{"compound": "hydroxylated α-cristobalite SiO2(101) (single silanols, 4.9 OH/nm²)", "system": "C atom (in C2H7O3Si; bonded to 3 H and O; one of 2 alike) of the adsorbed product of the step O-Si(nPr)(OMe)2* + H2O → O-Si(OH)(OMe)2* + C3H8 (earlier: Si(nPr)(OMe)3 binds at O-H and loses OMe as MeOH), adsorbed at a surface density of 0.61 × 10¹⁴ per cm²", "method": "HSE06 ΔSCF on r²SCAN+rVV10 geometries", "remark": "not checked against measurements; the product may have lower forms", "core-level C 1s binding-energy shift (relative to C bonded to 3 H and O in gaseous Si(nPr)(OMe)3, a mean over 3 such atoms) [eV]": -0.03}
{"compound": "hydroxylated monoclinic HfO2(-111) surface (2.3 terminal OH/nm², 2.3 bridging OH/nm²)", "system": "C atom (in C8H20N2OTa; bonded to 3 H and C; C-C 1.53 Å; one of 3 alike) of the adsorbed product of the step O-Ta(NtBu)(NEt2)2* + H2O → O-Ta(NtBu)(NEt2)(OH)* + HNEt2 (earlier: Ta(NtBu)(NEt2)3 binds at O-H and loses NEt2 as HNEt2), adsorbed at a surface density of 0.76 × 10¹⁴ per cm²", "method": "PBEsol ΔSCF on r²SCAN+rVV10 geometries", "remark": "not checked against measurements; the product may have lower forms", "core-level C 1s binding-energy shift (relative to C bonded to 3 H and C in gaseous Ta(NtBu)(NEt2)3, C-C 1.53 Å) [eV]": -0.24}
{"compound": "bare β-Si3N4 (10-10) surface", "system": "C atom (in C2H5; bonded to 3 H and C) of reacted ZnEt2 (split into C2H5Zn (on N) and C2H5 (on Si)), adsorbed at a surface density of 0.76 × 10¹⁴ per cm²", "method": "r²SCAN ΔSCF on r²SCAN+rVV10 geometries", "remark": "not checked against measurements; other products may be lower", "core-level C 1s binding-energy shift (relative to C bonded to 3 H and C in gaseous ZnEt2) [eV]": 0.06, "initial-state part of the C 1s shift (relative to C bonded to 3 H and C in gaseous ZnEt2) [eV]": 1.16, "final-state (screening) part of the C 1s shift (relative to C bonded to 3 H and C in gaseous ZnEt2) [eV]": -1.10}
{"compound": "hydroxylated α-Al2O3(0001) surface with 15.3 bridging OH groups per nm²", "system": "C atom (in C12H30HfN3; bonded to 2 H, N and C; one of 6 alike) of the adsorbed product of the step O-H* + Hf(NEt2)4 → O-Hf(NEt2)3* + HNEt2, adsorbed at a surface density of 0.73 × 10¹⁴ per cm²", "method": "PBEsol ΔSCF on r²SCAN+rVV10 geometries", "remark": "not checked against measurements; the product may have lower forms", "core-level C 1s binding-energy shift (relative to C bonded to 2 H, N and C in gaseous Hf(NEt2)4, a mean over 8 such atoms) [eV]": -1.48}
{"compound": "hydroxylated monoclinic ZrO2(-111), with 4.5 bridging OH per nm²", "system": "C atom (bonded to H and 2 N; C-N 1.33 to 1.34 Å) of intact adsorbed 1,2,4-triazole, coverage 0.75 per nm²", "method": "HSE06 ΔSCF on r²SCAN+rVV10 geometries", "remark": "not checked against measurements", "core-level C 1s binding-energy shift (relative to C bonded to H and 2 N in gaseous triazole, 1.32 and 1.34 Å from its heavy neighbours) [eV]": -0.94}